Computed values

## ordered AgIn0.5Al1.5 [Fmm2, #42]
MACE-MPA-0 (machine-learned potential) results
lowest zone-centre optic mode frequency (negative when imaginary): 49.77 1/cm

## ScSnInC2 [P-4m2]
PBE results
lowest zone-centre optic mode frequency (negative when imaginary): -39.30 1/cm

## LiAlSi2N4 [I-4]
PET-OMAD-S+D3(BJ) (machine-learned potential) results
lowest zone-centre optic mode frequency (negative when imaginary): 357.3 1/cm

## TiSi4C5 [R3m, #160]
SevenNet-l3i5 (machine-learned potential) results
lowest zone-centre optic mode frequency (negative when imaginary): 72.32 1/cm

## CrMoO6 [P4mm]
PBE results
lowest zone-centre optic mode frequency (negative when imaginary): -613.6 1/cm

## ordered Hg0.5Zn0.5S0.5Se0.5 [P3m1, #156]
PBEsol results
lowest zone-centre optic mode frequency (negative when imaginary): 31.54 1/cm

## KHgCl3 [Pm-3m]
PBEsol results
lowest zone-centre optic mode frequency (negative when imaginary): -47.33 1/cm

## beta-trisilicon tetranitride, uniaxial strain ε = +1.5% along [0001]
non-SCC DFTB (tight binding) results
lowest zone-centre optic mode frequency (negative when imaginary): 132.6 1/cm

## PdIr2 [I4/mmm, #139], uniaxial strain ε = -1.5% along [001]
PBE results
lowest zone-centre optic mode frequency (negative when imaginary): 124.8 1/cm

## CsCl-type caesium bromide [Pm-3m, #221], +1.2% (110) biaxial strain
LDA results
lowest zone-centre optic mode frequency (negative when imaginary): 74.99 1/cm

## CdI2-type anhydrous magnesium chloride
LDA results
lowest zone-centre optic mode frequency (negative when imaginary): 164.9 1/cm

## NbSSe, two-dimensional crystal, in-plane εxx = εyy = +1.5%
GFN1-xTB (tight binding) results
lowest zone-centre optic mode frequency (negative when imaginary): 135.4 1/cm

## PbZrBa2O6 [Fm-3m, #225]
optB88-vdW results
lowest zone-centre optic mode frequency (negative when imaginary): -102.1 1/cm

## In3AuP4 [Pmmm]
PET-MAD-S 1.6 (machine-learned potential) results
lowest zone-centre optic mode frequency (negative when imaginary): -225.7 1/cm

## alpha-titanium, uniaxial strain ε = +2.25% along [0001]
PBE results
lowest zone-centre optic mode frequency (negative when imaginary): 126.9 1/cm

## ordered Nb0.5Ta0.5N [P-3m1, #164], cell parameters taken from HfTaN2
PET-OMat-S (machine-learned potential) results
lowest zone-centre optic mode frequency (negative when imaginary): 126.0 1/cm

## ordered Hf0.5Ti1.5CN [Pmm2, #25]
GFN1-xTB (tight binding) results
lowest zone-centre optic mode frequency (negative when imaginary): 136.7 1/cm

## GeSi5 [P-3m1, #164]
LDA results
lowest zone-centre optic mode frequency (negative when imaginary): 56.75 1/cm

## RuMo [P-6m2, #187], under 5 GPa
PBEsol results
lowest zone-centre optic mode frequency (negative when imaginary): 138.4 1/cm

## L12 Ni3Ge
r2SCAN results
lowest zone-centre optic mode frequency (negative when imaginary): 171.8 1/cm

## MnCoLi6N4 [I222, #23]
WC results
remark: doubtful
lowest zone-centre optic mode frequency (negative when imaginary): 116.4 1/cm

## CuAu-ordered In0.5Ga0.5P, +2% (001) biaxial strain
PBE results
lowest zone-centre optic mode frequency (negative when imaginary): 81.67 1/cm

## ordered In0.25Ga0.75As0.5Sb0.5 [Amm2, #38]
PET-OMat-S (machine-learned potential) results
lowest zone-centre optic mode frequency (negative when imaginary): 34.40 1/cm

## In2Al2AsSb3 [Pmm2]
PBEsol results
lowest zone-centre optic mode frequency (negative when imaginary): 37.14 1/cm

## ordered Ga0.25Al0.75As [Amm2, #38]
PBEsol results
lowest zone-centre optic mode frequency (negative when imaginary): 62.32 1/cm

## B2 ruthenium monoaluminide, biaxially strained by +1% in the (111) plane, cell otherwise fixed
PBE results
lowest zone-centre optic mode frequency (negative when imaginary): 293.5 1/cm

## perovskite potassium trifluoronickelate [Pm-3m, #221]
PBE results
remark: doubtful
lowest zone-centre optic mode frequency (negative when imaginary): 136.4 1/cm

## ordered Ge1.5Sn1.5N4 [R3, #146]
PET-OMAD-S (machine-learned potential) results
lowest zone-centre optic mode frequency (negative when imaginary): 89.70 1/cm

## MoSSe, two-dimensional crystal, in-plane εxx = εyy = +1.5%
PBEsol results
lowest zone-centre optic mode frequency (negative when imaginary): 126.3 1/cm

## NiRuSi [F-43m, #216]
LDA results
lowest zone-centre optic mode frequency (negative when imaginary): 227.0 1/cm

## 1T-stannic selenide [P-3m1, #164], under 6 GPa
PET-OMat-S+D3(BJ) (machine-learned potential) results
lowest zone-centre optic mode frequency (negative when imaginary): 155.6 1/cm

## NiAs-type BiRh [P6_3/mmc, #194]
PBE results
remark: doubtful: differences from other cells or methods may come from unequal k-meshes, smearings or other settings
lowest zone-centre optic mode frequency (negative when imaginary): 94.33 1/cm